First-principles data

amorphous HfO2 with 6.7 OH per nm², reaction O-H* + Hf(OtBu)4 → O-Hf(OtBu)3* + tBuOH (Hf(OtBu)4 = tetrakis(tert-butoxo)hafnium) at a full inhibitor layer of (dimethylamino)trimethylsilane (bound by SiMe3(NMe2) + H* → SiC3H9* + C2H7N; 2.5 per nm²), 1.19 nm² cell by optB88-vdW//r2SCAN+rVV10 (remark: not checked against measurements; a surface atom is drawn up, over an unknown barrier; an unconfirmed saddle; crowded by its periodic images; one patch of a glass that a learned potential made; the top may be a constrained point on the way into the layer) → activation barrier from the adsorbed state 1.42 eV
clean TiN(100) surface, reaction [C5H7O2]* + RuCpEt(CO)2 → Et* + [C5H7O2]Ru(C5H5)(CO)2* (RuCpEt(CO)2 = dicarbonyl(cyclopentadienyl)(ethyl)ruthenium) at a full inhibitor layer of acetylacetone (enol) (bound by Hacac → C5H7O2* + ½ H2; 3.4 per nm²), A = 1.78 nm² per cell by optB88-vdW//r2SCAN+rVV10 (remark: not checked against measurements; from a constrained structure, not a true saddle; its electronic state is in doubt) → activation barrier from the adsorbed state 4.91 eV
distorted bare cubic TaN(100) surface, reaction MoO2Cl2 → MoO2Cl* + Cl* at a full inhibitor layer of pyridine (bound by pyridine → C5H4N* + ½ H2; 5.2 per nm²), A = 1.54 nm² per cell by r2SCAN+rVV10 (remark: not checked against measurements; the adsorbed precursor is ionized, so this holds only at about one per cell; the ideal slab's distortion is peculiar to this cell; the reference layer relaxed to a lower form) → activation barrier from the adsorbed state 2.69 eV
hydroxylated hexagonal La2O3(0001), with 10.0 OH per nm², reaction O-H* + RuO4 → O-RuO3(OH)*, 1.20 nm² cell by r2SCAN+rVV10 (remark: this method missed its lab check on barriers; an electron probably moves on adsorption; its electronic state is in doubt; the slab has a lower form; the surface has many forms, and lower ones may exist) → activation barrier from the adsorbed state 0.54 eV
Si-H/NH-terminated β-Si3N4(0001) (6.0 and 6.0 nm⁻², respectively), reaction N-H* + Ru(EtCp)2 → N-Ru(EtCp)* + EtCpH (Ru(EtCp)2 = bis(ethylcyclopentadienyl)ruthenium), A = 1.50 nm² per cell by ωB97M-V//r2SCAN+rVV10 (remark: r2SCAN+rVV10 missed its lab check on barriers) → activation barrier from the adsorbed state 3.51 eV, energy of the transition state with respect to the separated reactants 2.62 eV
clean Ru(0001) surface, reaction C2H5S2* → C2H4 + HS* + S* at a full inhibitor layer of 1,2-ethanedithiol (bound by ethanedithiol → C2H5S2* + ½ H2; 3.2 per nm²), A = 1.57 nm² per cell by optB88-vdW//r2SCAN+rVV10 (remark: r2SCAN+rVV10 missed its lab check on layers' densities and losses) → activation energy (E_act) 0.11 eV
amorphous MoO3 with 4.1 OH per nm² (a model of molybdenum's native oxide), reaction O-H* + Ru(cymene)(chd) → O-Ru(chd)(cymene·H)* (Ru(cymene)(chd) = (1,3-cyclohexadiene)(p-cymene)ruthenium), 1.46 nm² cell by rev-vdW-DF2//r2SCAN+rVV10 (remark: r2SCAN+rVV10 missed its lab check on barriers; a lower path may exist; a spin crossing wasn't calculated; a structure isn't fully relaxed; its electronic state is in doubt; one patch of a glass that a learned potential made) → activation barrier from the adsorbed state 1.71 eV, energy of the transition state with respect to the separated reactants 0.12 eV
bare Pt(111), reaction C2H5O* + H2O → EtOH + OH* at a full inhibitor layer of ethanol (bound by EtOH → C2H5O* + ½ H2; 4.2 per nm²), 1.67 nm² cell by rev-vdW-DF2//r2SCAN+rVV10 (remark: r2SCAN+rVV10 missed its lab check on layers' densities and losses; other bonds change too) → activation barrier from the adsorbed state 1.38 eV, energy of the transition state with respect to the separated reactants 0.76 eV, adsorbed-product state energy with respect to the isolated reactants -0.09 eV, ΔE_r for non-interacting reactants going to non-interacting products 0.65 eV, E_des of the gaseous product 0.74 eV
wurtzite CoO(0001) with 5.7 bridging OH per nm² (a model of cobalt's native oxide), reaction Si(nPr)(OMe)3 → Si(nPr)(OMe)2* + OMe* (Si(nPr)(OMe)3 = trimethoxy(propyl)silane), 1.40 nm² cell by HSE06-D3(BJ)//r2SCAN+rVV10 (remark: r2SCAN+rVV10 missed its lab check on barriers; a higher saddle may lie on the way; a lower path may exist; includes a rearrangement of the surface) → activation barrier from the adsorbed state 0.78 eV
clean Ir(111) surface, reaction Hf(NMe2)4 → C8H23HfN4* + H* (by C-H scission; Hf(NMe2)4 = tetrakis(dimethylamido)hafnium), A = 1.02 nm² per cell by optB88-vdW//r2SCAN+rVV10 (remark: r2SCAN+rVV10 missed its lab check on barriers; crowded by its periodic images) → activation barrier from the adsorbed state 1.01 eV, energy of the transition state with respect to the separated reactants -2.49 eV
amorphous Al2O3 with 7.2 OH per nm², reaction [C6H5N]H* + MoO2(acac)2 → [C6H5N]MoO2(acac)* + Hacac (MoO2(acac)2 = bis(acetylacetonato)dioxomolybdenum) at a full inhibitor layer of aniline (bound by aniline + OH* → C6H6N* + H2O; 4.5 per nm²), 1.11 nm² cell by rev-vdW-DF2//r2SCAN+rVV10 (remark: not checked against measurements; crowded by its periodic images; from a constrained structure, not a true saddle; one patch of a glass that a learned potential made; the slab has a lower form) → activation barrier from the adsorbed state 4.84 eV
non-crystalline InGaZnO4 with 6.9 surface OH groups per square nanometer, reaction Hf(OtBu)4 → Hf(OtBu)3* + OtBu* (with one of the surface's OH pulled off it and onto the Hf in the product's settled form; Hf(OtBu)4 = tetrakis(tert-butoxo)hafnium), A = 2.33 nm² per cell by r2SCAN+rVV10 (remark: this method missed its lab check on barriers; a lower path may exist; includes a rearrangement of the surface; one patch of a glass that a learned potential made; the adsorbed molecule has a nearly broken bond; the slab has a lower form) → activation barrier from the adsorbed state 1.58 eV
(101)-oriented α-cristobalite SiO2 capped with 4.9 NH2 per nm² of surface, reaction Mo(CO)6 → Mo(CO)5* + CO, A = 1.63 nm² per cell by HSE06-D3(BJ)//r2SCAN+rVV10 (remark: r2SCAN+rVV10 missed its lab check on barriers; the slab has a lower form; the surface is metastable, as it has a lower form) → activation barrier from the adsorbed state 1.13 eV, energy of the transition state with respect to the separated reactants 0.56 eV
Mo(110), with half a layer of O in threefold hollows (2×1), reaction MoO2Cl2 → MoOCl2* + O*, 1.12 nm² cell by optB88-vdW//r2SCAN+rVV10 (remark: r2SCAN+rVV10 missed its lab check on barriers; a bond of the adsorbed molecule is much longer than in the gas; a higher saddle may lie on the way) → activation barrier from the adsorbed state 0.31 eV
amorphous WO3 with 4.1 OH per nm² (a model of tungsten's native oxide), carrying the product of O-H* + RuCpEt(CO)2 → O-Ru(C5H5)(CO)2* + C2H6, reaction Ru(C5H5)(CO)2* + H2 → RuH(CO)2* + CpH, 1.46 nm² cell by ωB97M-V//r2SCAN+rVV10 (remark: not checked against measurements; a lower path may exist; one patch of a glass that a learned potential made; the precursor's own reaction is doubtful) → activation barrier from the adsorbed state 1.72 eV, energy of the transition state with respect to the separated reactants 1.61 eV
hydroxylated monoclinic ZrO2(-111), with 4.5 bridging OH per nm², carrying the product of Ru(C6H6)(chd) → Ru(C6H6)* + chd, reaction Ru(C6H6)* + H2 → Ru(H2)* + C6H6 (with the co-reactant's H-H bond parted), A = 1.33 nm² per cell by rev-vdW-DF2//r2SCAN+rVV10 (remark: not checked against measurements; a lower path may exist) → activation barrier from the adsorbed state 0.75 eV, energy of the transition state with respect to the separated reactants 0.62 eV
clean NiAl(110) surface, reaction Ru(dmbd)(CO)3 → C9H9O3Ru* + H* (by C-H scission; Ru(dmbd)(CO)3 = tricarbonyl(2,3-dimethylbutadiene)ruthenium), A = 0.92 nm² per cell by optB88-vdW//r2SCAN+rVV10 (remark: r2SCAN+rVV10 missed its lab check on barriers; other bonds change too; the adsorbed molecule has a nearly broken bond) → activation barrier from the adsorbed state 1.11 eV
amorphous Ta2O5 (4.7 OH per nm²) that has undergone O-H* + MoOCl4 → O-MoOCl3* + HCl, reaction MoOCl3* + H2 → MoHOCl2* + HCl, A = 1.27 nm² per cell by ωB97M-V//r2SCAN+rVV10 (remark: not checked against measurements; a lower path may exist; one patch of a glass that a learned potential made; the precursor's own reaction is doubtful; the slab has a lower form) → activation barrier from the adsorbed state 1.14 eV, energy of the transition state with respect to the separated reactants 1.05 eV
disordered RuO2 layer on Ru(0001), with 3.8 OH per nm² (a model of ruthenium's native oxide), carrying the product of O-H* + MoO2Br2 → O-MoO2Br* + HBr, reaction MoO2Br* + H2 → MoHOBr(OH)*, A = 1.57 nm² per cell by optB88-vdW//r2SCAN+rVV10 (remark: not checked against measurements; its electronic state is in doubt; one patch of a glass that a learned potential made) → activation barrier from the adsorbed state 1.31 eV, energy of the transition state with respect to the separated reactants 1.20 eV, adsorbed-product state energy with respect to the isolated reactants 0.31 eV
bare Pnma-NiSi(010) (b < a, c), reaction Ru(EtCp)2 → C14H17Ru* + H* (by C-H scission; Ru(EtCp)2 = bis(ethylcyclopentadienyl)ruthenium) at a full inhibitor layer of aniline (bound by aniline → C6H6N* + H*; 2.7 per nm²), less one molecule per cell,, A = 1.13 nm² per cell by rev-vdW-DF2//r2SCAN+rVV10 (remark: not checked against measurements; crowded by its periodic images; the slab has a lower form) → activation barrier from the adsorbed state 1.30 eV
Si0.5Ge0.5(100)-(2×1), with one H on each dimer atom, reaction Ge-H* + SiCl4 → Ge-SiCl3* + HCl, 1.22 nm² cell by HSE06-D3(BJ)//r2SCAN+rVV10 (remark: r2SCAN+rVV10 missed its lab check on barriers; one random arrangement of the alloy; other bonds change too) → activation barrier from the adsorbed state 1.87 eV, energy of the transition state with respect to the separated reactants 1.39 eV
clean TiC(100) surface, reaction C4H9S* → C4H9* + S* at a full inhibitor layer of butanethiol (bound by BuSH → C4H9S* + H*; 2.5 per nm²), A = 1.21 nm² per cell by optB88-vdW//r2SCAN+rVV10 (remark: r2SCAN+rVV10 missed its lab check on layers' densities and losses) → activation energy (E_act) 0.65 eV
clean Cu(111) surface, reaction C2H5S2* → C2H4S + SH* at a full inhibitor layer of 1,2-ethanedithiol (bound by ethanedithiol → C2H5S2* + ½ H2; 6.1 per nm²), A = 1.48 nm² per cell by optB88-vdW//r2SCAN+rVV10 (remark: r2SCAN+rVV10 missed its lab check on layers' densities and losses; its electronic state is in doubt) → activation energy (E_act) 1.85 eV
clean β-Mo2N-type tetragonal W2N(001), reaction Hf(NMe2)4 → Hf(NMe2)3* + NMe2* (Hf(NMe2)4 = tetrakis(dimethylamido)hafnium), A = 1.46 nm² per cell by RPBE//r2SCAN+rVV10 (remark: r2SCAN+rVV10 missed its lab check on barriers; its electronic state is in doubt; the saddle may be that of another motion; the slab has a lower form) → activation barrier from the adsorbed state 0.52 eV, energy of the transition state with respect to the separated reactants -0.06 eV
clean C54-TiSi2(001) surface, reaction C2H5O* → C2H4 + OH* at a full inhibitor layer of ethanol (bound by EtOH → C2H5O* + H*; 5.1 per nm²), A = 1.57 nm² per cell by optB88-vdW//r2SCAN+rVV10 (remark: r2SCAN+rVV10 missed its lab check on layers' densities and losses; a lower path may exist; the slab has a lower form) → activation energy (E_act) 1.67 eV
clean Rh(111) surface, reaction C4H9S* → C4H8 + SH* at a full inhibitor layer of butanethiol (bound by BuSH → C4H9S* + ½ H2; 7.0 per nm²), A = 0.99 nm² per cell by optB88-vdW//r2SCAN+rVV10 (remark: r2SCAN+rVV10 missed its lab check on layers' densities and losses; a higher saddle may lie on the way; a lower path may exist; its electronic state is in doubt; r2SCAN+rVV10's magnetism here may be an artefact) → activation energy (E_act) 2.32 eV
wurtzite ZnO(0001) surface hydroxylated with 5.6 OH/nm² at bridging sites, reaction SiMe3(NMe2) → SiMe3* + NMe2* (SiMe3(NMe2) = (dimethylamino)trimethylsilane), A = 1.08 nm² per cell by r2SCAN+rVV10 (remark: this method missed its lab check on barriers; a lower path may exist; an unconfirmed saddle; includes a rearrangement of the surface; the polar slab has an unscreened field; the saddle may be that of another motion) → activation barrier from the adsorbed state 0.71 eV
clean W(110) surface, reaction WF6 → WF5* + F*, A = 1.13 nm² per cell by rev-vdW-DF2//r2SCAN+rVV10 (remark: r2SCAN+rVV10 missed its lab check on barriers; a lower, reacted state exists) → activation barrier from the adsorbed state 0.08 eV